Calculated properties

With r2SCAN, we obtain for YVB4 [Pbam] a shear modulus of 204 GPa and a Young's modulus of 464 GPa.

Calculations on Ta4Ni3 [P6/mmm] with PBEsol yield a shear modulus of 126 GPa and a Young's modulus of 319 GPa.